crystal; system; method; remark; result
clean Si(100)-p(2×2) with buckled dimers; "surface Si atom (bonded to 3 Si, and to Br of the adsorbate; 0.3 Å below the adsorbate-free surface's top heavy atom; one of 2 alike) beside reacted Br2 (split into 2 × Br (on Si)), coverage 0.85 per nm²"; r2SCAN ΔSCF on r2SCAN+rVV10 geometries; "its lab check passed, but had no case like this; other products may be lower"; "core-level Si 2p3/2 binding energy (from the vacuum level of the adsorbate-free surface, calibrated to one measured line) 104.95 eV; core-level Si 2p3/2 binding-energy shift (relative to the substrate's own line) 0.70 eV; initial-state part of the Si 2p3/2 shift (relative to the substrate's own line) 0.54 eV; final-state (screening) part of the Si 2p3/2 shift (relative to the substrate's own line) 0.16 eV"
(101)-oriented α-cristobalite SiO2 with a single-silanol surface concentration of 4.9 × 10¹⁴ cm⁻²; "Si atom (in C3H10NOSi; bonded to O, N and C, and to O of the surface) of the adsorbed product of the step O-SiMe2(NMe2)* + H2O → O-SiMe(NMe2)(OH)* + CH4 (earlier: SiMe2(NMe2)2 binds at O-H and loses NMe2 as HNMe2), coverage 0.61 per nm²"; PBEsol ΔSCF on r2SCAN+rVV10 geometries; "its lab check passed, but had no case like this; the product may have lower forms"; "core-level Si 2p3/2 binding energy (from the vacuum level of the adsorbate-free surface, calibrated to one measured line) 107.36 eV; core-level Si 2p3/2 binding-energy shift (relative to the substrate's own line) -1.05 eV"
bare C54-TiSi2(001); "surface Si atom (bonded to 2 Si and 4 Ti, and to S of the adsorbate; 0.2 Å above the adsorbate-free surface's top heavy atom) beside reacted SF6 (split into F3S (on Si) and 3 × F (on Ti)), coverage 0.64 per nm²"; RPBE ΔSCF on r2SCAN+rVV10 geometries; "its lab check passed, but had no case like this; the thin slab distorts; the surface is metastable, as it has a lower form; other products may be lower"; "core-level Si 2p3/2 binding energy (from the Fermi level, calibrated to one measured line) 99.28 eV; core-level Si 2p3/2 binding-energy shift (relative to the substrate's own line) 0.20 eV"
bare, unpassivated amorphous InGaZnO4; "Si atom (bonded to 3 H and N; Si-N 1.78 Å) of intact adsorbed trisilylamine, coverage 0.86 per nm²"; PBEsol ΔSCF on r2SCAN+rVV10 geometries; "its lab check passed, but had no case like this; one small patch, and a learned potential made the glass; at best metastable, as a reacted form is lower"; core-level Si 2p3/2 binding energy (from the vacuum level of the adsorbate-free surface, calibrated to one measured line) 106.48 eV
clean (010)-oriented NiSi surface (Pnma convention, b shorter than a and c); "surface Si atom (bonded to 4 Ni and Si, and to Si of the adsorbate; 0.1 Å above the adsorbate-free surface's top heavy atom) beside intact adsorbed SiCl4, coverage 0.89 per nm²"; PBEsol ΔSCF on r2SCAN+rVV10 geometries; "its lab check passed, but had no case like this; the thin slab distorts; the surface is metastable, as it has a lower form; at best metastable, as a reacted form is lower"; "core-level Si 2p3/2 binding energy (from the Fermi level, calibrated to one measured line) 99.49 eV; core-level Si 2p3/2 binding-energy shift (relative to the substrate's own line) -0.27 eV"
adsorbate-free β-Si3N4(0001); Si atom (bonded to 3 C and N) of intact adsorbed SiMe3(NMe2), coverage 0.67 per nm²; PBEsol ΔSCF on r2SCAN+rVV10 geometries; "its lab check passed, but had no case like this; the surface is metastable, as it has a lower form; at best metastable, as a reacted form is lower"; "core-level Si 2p3/2 binding energy (from the vacuum level of the adsorbate-free surface, calibrated to one measured line) 106.97 eV; core-level Si 2p3/2 binding-energy shift (relative to the substrate's own line) 0.24 eV"
pristine CoSi2(111) terminated by a complete Si–Co–Si triple layer; "surface Si atom (bonded to 3 Co and 2 Si, and to C of the adsorbate; 0.1 Å below the adsorbate-free surface's top heavy atom; one of 2 alike) beside intact adsorbed C2H4, coverage 0.91 per nm²"; r2SCAN ΔSCF on r2SCAN+rVV10 geometries; its lab check passed, but had no case like this; "core-level Si 2p3/2 binding energy (from the Fermi level, calibrated to one measured line) 99.10 eV; core-level Si 2p3/2 binding-energy shift (relative to the substrate's own line) -0.29 eV; initial-state part of the Si 2p3/2 shift (relative to the substrate's own line) -0.29 eV; final-state (screening) part of the Si 2p3/2 shift (relative to the substrate's own line) 0.00 eV"
Ru(0001) with one hcp-bound O atom per four top-layer Ru atoms (2×2 periodicity); "Si atom (in C3H9Si; bonded to 3 C, and to O of the surface) of reacted SiHMe3 (split into C3H9Si (on O) and H (on Ru)), coverage 0.99 per nm²"; RPBE ΔSCF on r2SCAN+rVV10 geometries; "its lab check passed, but had no case like this; other products may be lower"; core-level Si 2p3/2 binding energy (from the Fermi level, calibrated to one measured line) 100.85 eV